Calculated properties

## BN3Sn4 (Pm-3m)
HSE06 hybrid DFT results
ΔHf: 0.70 eV/atom

## CdCu2GeSe2Te2 (Fmm2)
PET-MAD-S 1.6 (machine-learned potential) results
ΔHf: -0.31 eV/atom

## AgAuBa4Mg2Sn4 (Imm2)
rev-vdW-DF2 results
remark: doubtful: it includes the strain energy of another functional's geometry
ΔHf: -0.56 eV/atom

## Ag5AuTi2 (Cmmm)
DFT (PBEsol) results
ΔHf: -0.01 eV/atom

## AlMgPd2 (Fm-3m)
WC results
ΔHf: -0.84 eV/atom

## Cd3HgSTe3 (P3m1)
HSE06 hybrid DFT results
ΔHf: -0.53 eV/atom

## AsNbPTa (Cm)
BEEF-vdW results
ΔHf: -0.75 eV/atom

## RuPdCuGa (Pmmm)
DFT (PBEsol) results
ΔHf: -0.21 eV/atom

## Ag2Au2InSb (P-4m2)
PET-OMAD-S (machine-learned potential) results
ΔHf: -0.01 eV/atom

## Cs2CaI4 (I4/mmm)
PET-MAD-S 1.6 (machine-learned potential) results
ΔHf: -1.97 eV/atom

## GaMg2NaO4 (I-42m)
DFT-LDA results
remark: doubtful: it includes the strain energy of another functional's geometry
ΔHf: -2.45 eV/atom

## Ta3Te (Pm-3n)
r2SCAN-L results
ΔHf: 0.12 eV/atom

## MgMnSe2 (Cm)
PET-OMat-S (machine-learned potential) results
remark: not the ground state
ΔHf: -0.83 eV/atom

## Ag2HgSiS2Se2 (Fmm2)
DFT (PBEsol) results
ΔHf: -0.29 eV/atom

## Hf3O8Sr2 (C2/m)
rVV10 results
remark: doubtful: it includes the strain energy of another functional's geometry
ΔHf: -3.59 eV/atom

## GaIn3N5Sc (R3m)
HSE06 hybrid DFT results
ΔHf: -0.37 eV/atom

## AsSb3Se4Te2 (R3m)
r2SCAN+rVV10 results
ΔHf: -0.14 eV/atom

## Au2GeHgTe4 (I-42m)
vdW-DF-cx results
remark: doubtful: it includes the strain energy of another functional's geometry
ΔHf: 0.04 eV/atom

## Ba3S6Ti2 (I4/mmm)
DFT (PBEsol) results
ΔHf: -1.85 eV/atom

## BaCaGe6Ir2 (Amm2)
optPBE-vdW results
ΔHf: -0.52 eV/atom

## SrSnSe2 (Cm)
r2SCAN-L results
ΔHf: -1.35 eV/atom

## K2CdThTe3S (Pm)
PET-MAD-S 1.6+D3(BJ) (machine-learned potential) results
ΔHf: -1.34 eV/atom

## HI2K (I4/mcm)
vdW-DF3-opt1 results
ΔHf: -1.02 eV/atom

## FeMn2Pt9 (P-3m1)
PET-OMat-S (machine-learned potential) results
ΔHf: -0.32 eV/atom